Computed values

Within RPBE + harmonic transition-state theory on rescaled rev-vdW-DF2 geometries and vibrations, H migration at Ru(101̄1) (toward the bulk) (deeper penetration, 0–2.15 Å → 2.15–4.3 Å, of the weakest-bound H from a 10.6 nm⁻² layer (7 per cell), most stable site to most stable site, other adatoms kept on the surface, no tunneling correction) (remark: not checked against measurements) is found to have a log10 of the rate constant in s⁻¹ (200 °C) of 5.4, a log10 of the rate constant in s⁻¹ (300 °C) of 6.7 and a log10 of the rate constant in s⁻¹ (400 °C) of 7.7.